Computed values

Hg4Pb2S3Se3 (P1, triclinic), +3% biaxial strain in the (001) plane by optB88-vdW => calculated direct gap E_g,dir 1.288 eV
In2Mg2O5 (R3m, rhombohedral), -1.5% uniaxial strain along [0001] by DD-r²SCANH => calculated direct gap E_g,dir 4.345 eV